Simulation summary

Task: estimate the DFT (r2SCAN) result for an In atom (bonded to 5 O; to 6 O without the defect; 3.68 Å from the defect) at an O vacancy holding two H (charge +2; as one H on metal and a hydroxyl; the missing O was bonded to 1 In, 1 Ga and 2 Zn; nearest metals Ga at 1.8 Å, In at 2.1 Å, Zn at 2.4 Å, Zn at 2.5 Å and In at 3.5 Å) in InGaZnO4 (amorphous, quench rate = 270 K/ps) (remark: such values missed their lab check, which had only other elements; a learned potential made the glass; the sign means little, as η is near 1).
Answer: quadrupole coupling C_Q of ¹¹⁵In -210 MHz and field-gradient asymmetry η 0.93